Simulation summary

Q: What does DFT-HSE06 give for GeHfO3 in Pm-3m (remark: doubtful)?
A: The m<sub>h</sub>* (harmonic average over directions) is 1.509 m_0.

Task: estimate the PET-OMAD-S (machine-learned potential) result for In5AlAs6 in P3m1.
Answer: average volume per atom 27.3 Å3/atom